Within GFN1-xTB (tight binding), monoclinic HfTi3VN5 (Cm) (+1% equibiaxial strain in (100)) is found to have a strain energy of 2.835 meV atom⁻¹ and a direction-averaged in-plane stress σ_ip (positive for tension) of 4.252 GPa.
Within GFN1-xTB (tight binding), GeSi2N4 (Imma) (-2.4% biaxial strain in the (001) plane) is found to have a strain energy of 15.77 meV atom⁻¹ and a direction-averaged in-plane stress σ_ip (positive for tension) of -11.65 GPa.
Within PET-OMat-S (machine-learned potential), tetragonal In5N2Sb3 (I-4m2) (+0.8% equibiaxial strain in (001)) is found to have a strain energy of 0.708 meV atom⁻¹ and a direction-averaged in-plane stress σ_ip (positive for tension) of 0.520 GPa.
Within MACE-MPA-0 (machine-learned potential), MnTe (P63/mmc) (-1% uniaxial strain along [11-20]) (remark: not the ground state) is found to have a strain energy of 0.340 meV atom⁻¹ and a uniaxial normal stress (compression negative) of -0.455 GPa.
Within PBE+D3(BJ), tetragonal Sn3C2Ge (I-4m2) (under uniaxial strain of +1% in the [110] direction) is found to have a strain energy of 0.542 meV atom⁻¹ and a uniaxial normal stress (compression negative) of 0.995 GPa.
tetragonal Y2GeMoS8 (I-4m2) (-3% equibiaxial strain in (001)) was studied in PET-OMat-S (machine-learned potential), where its strain energy equals 12.65 meV atom⁻¹ and its direction-averaged in-plane stress σ_ip (positive for tension) equals -2.888 GPa.
trigonal Zr10Al6O (P-31m) (-2.4% equibiaxial strain in (11-20)) was studied in PBE (remark: doubtful), where its strain energy equals 13.73 meV atom⁻¹.
w-BN (P63mc) (-3% biaxial strain in the (10-10) plane) was studied in PBE, where its strain energy equals 37.80 meV atom⁻¹ and its direction-averaged in-plane stress σ_ip (positive for tension) equals -34.44 GPa.
Within AM05, trigonal InGaN2 (P3m1) (under uniaxial strain of -1.2% in the [0001] direction) is found to have a strain energy of 1.572 meV atom⁻¹ and a uniaxial normal stress (compression negative) of -3.047 GPa.
tetragonal GaAlP2 (P-4m2) (-0.5% equibiaxial strain in (001)) was studied in GFN1-xTB (tight binding), where its strain energy equals 0.357 meV atom⁻¹ and its direction-averaged in-plane stress σ_ip (positive for tension) equals -0.514 GPa.
Within PBE+D3, K3TeF (Pm-3m) (-1.2% biaxial strain in the (001) plane) (remark: doubtful) is found to have a strain energy of 1.347 meV atom⁻¹ and a direction-averaged in-plane stress σ_ip (positive for tension) of -0.641 GPa.
Zn2SeTe (P3m1) (+3% biaxial strain in the (0001) plane, other dimensions held) was studied in Stillinger-Weber (force field), where its strain energy equals 23.77 meV atom⁻¹ and its direction-averaged in-plane stress σ_ip (positive for tension) equals 4.468 GPa.
ZnTe (F-43m) (+1% biaxial strain in the (001) plane, other dimensions held) was studied in PBE, where its strain energy equals 1.516 meV atom⁻¹ and its direction-averaged in-plane stress σ_ip (positive for tension) equals 0.928 GPa.
Within PET-OMat-S+D3(BJ) (machine-learned potential), trigonal SiGe (P3m1) (under uniaxial strain of +1% in the [1-100] direction) is found to have a strain energy of 0.930 meV atom⁻¹ and a uniaxial normal stress (compression negative) of 1.367 GPa.
rhombohedral Ta4Nb3C7 (R-3m) (-3% equibiaxial strain in (0001)) was studied in PET-MAD-S 1.6 (machine-learned potential), where its strain energy equals 23.27 meV atom⁻¹ and its direction-averaged in-plane stress σ_ip (positive for tension) equals -12.14 GPa.
Ti2SiGe (Pmmm) (+3% biaxial strain in the (001) plane) was studied in PBE (remark: doubtful), where its strain energy equals 15.74 meV atom⁻¹.